[r²SCAN+rVV10] Pm-3m SmRh(100) on P4/nmm ThOSe(001) (remark: this method failed a lab check: work of separation): work of separation = 1.72 J/m²
[r²SCAN+rVV10] cubic MgAg (100) on a sulvanite-type Cu₃TaTe₄ (100) substrate (remark: this method failed a lab check: work of separation): work of separation = 1.04 J/m²
[r²SCAN+rVV10] P-4m2 Si3Ge(110) [diamond structure (100)] on I4/mmm Sr3Ti2O7(001): work of separation = 1.46 J/m², shortest distance across = 1.68 Å, interface dipole = 3.52 eV
[r²SCAN+rVV10] orthorhombic ScSi (111) on a t-HfO₂ (100) substrate (remark: this method failed a lab check: work of separation): work of separation = 1.39 J/m²
[r²SCAN+rVV10] Pnma ZrGe(010) on R-3 MgPdF6(01-12) (remark: this method failed a lab check: work of separation): work of separation = 6.03 J/m²
[r²SCAN+rVV10] I-4 ZnAl2Se4(100) on Ia-3 La2O3(110): work of separation = 0.20 J/m², shortest distance across = 2.98 Å, interface dipole = 0.23 eV
[r²SCAN+rVV10] monoclinic Bi₂In₄S₉ (100) on an orthorhombic Na₂S₅ (011) substrate: work of separation = 0.15 J/m², shortest distance across = 2.83 Å, interface dipole = 0.47 eV
[r²SCAN+rVV10] Li₂SiO₃ (100) (lithium metasilicate type) with a Pd (111) overlayer (remark: this method failed a lab check: a work of adhesion's change between two substrates): work of separation = 0.67 J/m², work of adhesion (at most twice the metal's surface energy) = 0.67 J/m², contact angle = 130 degrees
[r²SCAN+rVV10] cubic GaSb (110) on a cubic ZnTe (110) substrate: work of separation = 1.07 J/m², shortest distance across = 2.59 Å, interface dipole = -0.03 eV
[r²SCAN+rVV10] Cu(111) on BaO-ended BaTiO3(001) (cubic perovskite structure) (remark: this method failed a lab check: a work of adhesion's change between two substrates): work of separation = 0.61 J/m², work of adhesion (at most twice the metal's surface energy) = 0.61 J/m², contact angle = 132 degrees
[r²SCAN+rVV10] Imm2 SrSi6N8(100) on Fm-3m PbS(100): work of separation = 1.16 J/m², shortest distance across = 2.15 Å, interface dipole = 1.02 eV
[r²SCAN+rVV10] body-centered cubic Mo (111) on a β-ZrMo₂O₈ (20-1) substrate (remark: this method failed a lab check: work of separation): work of separation = 2.38 J/m²
[r²SCAN+rVV10] orthorhombic Ni₃B (010) on a cubic SiGe (110) substrate (remark: this method failed a lab check: work of separation): work of separation = 4.40 J/m²
[r²SCAN+rVV10] K2NiF4-type Ba₂ZrS₄ (001) on a hexagonal YCuO₂ (10-10) substrate: work of separation = 0.59 J/m², shortest distance across = 2.68 Å, interface dipole = -0.65 eV
[r²SCAN+rVV10] R-3m Ba3As2O8(01-12) on Fm-3m SrF2(110): work of separation = 0.89 J/m², shortest distance across = 2.37 Å, interface dipole = 0.81 eV
[r²SCAN+rVV10] hexagonal Ru (10-11) on a cubic ScS (100) substrate: work of separation = 2.81 J/m², shortest distance across = 2.44 Å, contact potential = 2.26 eV
[r²SCAN+rVV10] orthorhombic AuSn₄ (010) on a hexagonal NbB₂ (11-20) substrate: work of separation = 1.83 J/m², shortest distance across = 2.22 Å, contact potential = -0.55 eV
[r²SCAN+rVV10] tetragonal Pd₄S (100) on a cubic PrB₆ (111) substrate: work of separation = 3.26 J/m², shortest distance across = 2.15 Å, contact potential = 0.93 eV
[r²SCAN+rVV10] cubic ErSb (100) on a hexagonal BeO (10-10) substrate (remark: this method failed a lab check: work of separation): work of separation = 1.27 J/m²
[r²SCAN+rVV10] cubic LaZn (100) on a cubic GeTe (100) substrate (remark: this method failed a lab check: work of separation): work of separation = 1.80 J/m²
[r²SCAN+rVV10] cubic VN (100) on an orthorhombic As₂O₅ (100) substrate (remark: this method failed a lab check: work of separation): work of separation = 2.26 J/m²
[r²SCAN+rVV10] cubic Ca (110) on an orthorhombic CdP₂ (100) substrate (remark: this method failed a lab check: work of separation): work of separation = 1.59 J/m²
[r²SCAN+rVV10] P-4m2 CdZnTe2(100) [zincblende (110)] on Fd-3m Si(110): work of separation = 1.32 J/m², shortest distance across = 2.32 Å, interface dipole = -0.63 eV
[r²SCAN+rVV10] cubic LaRh₂ (110) on an orthorhombic CaZrO₃ (100) substrate (remark: this method failed a lab check: work of separation): work of separation = 1.98 J/m²
[r²SCAN+rVV10] Mo₅Si₃ (101) (W5Si3 type) with an Au (111) overlayer: work of separation = 2.88 J/m², contact angle = 0 degrees, spacing = 1.90 Å
[r²SCAN+rVV10] tetragonal Pt₃Ge (101) on a rhombohedral YOF (0001) substrate (remark: this method failed a lab check: work of separation): work of separation = 0.49 J/m²
[r²SCAN+rVV10] cubic TiN (100) on a tetragonal MnF₂ (110) substrate (remark: this method failed a lab check: work of separation): work of separation = 1.17 J/m²
[r²SCAN+rVV10] cubic NiAl (110) on a B35 CoSn (10-10) substrate: work of separation = 2.58 J/m², shortest distance across = 2.28 Å, contact potential = 0.44 eV
[r²SCAN+rVV10] tetragonal Ti₅Si₄ (001) on a tetragonal TiSb₂ (110) substrate: work of separation = 2.72 J/m², shortest distance across = 2.50 Å, contact potential = -1.17 eV
[r²SCAN+rVV10] hexagonal Ti₂AlC (0001) on a hexagonal ZnO (10-10) substrate (remark: this method failed a lab check: work of separation): work of separation = 3.59 J/m²
[r²SCAN+rVV10] P63/mmc Mg(10-10) on P-3m1 SrMg2As2(10-11) (remark: this method failed a lab check: work of separation): work of separation = 0.71 J/m²
[r²SCAN+rVV10] R-3m GeSb2Te4(0001) on R-3 YI3(0001): work of separation = 0.23 J/m², shortest distance across = 4.15 Å, interface dipole = 0.11 eV